PBEsol+DMFT predicts that Ga$_{2}$NiRh$_{3}$ (P$\bar{3}$m1, #164) (under +0.75% shear between [0001] and [11$\bar{2}$0]) has a theoretical band gap E$_{g}$ of 0.00 eV.
HSE06 hybrid DFT predicts that RuZrBr$_{6}$ (P31m, #157) has a theoretical band gap E$_{g}$ of 2.87 eV.